orthorhombic Pb6SeSTe4 in Cmmm was studied in TPSS, where its calculated VBM–CBM gap equals 0.29 eV.

Within DFT (PBEsol), the (0 0 1) surface of β-PtI2 (13.4 Å film) is found to have a calculated VBM–CBM gap of 0.60 eV.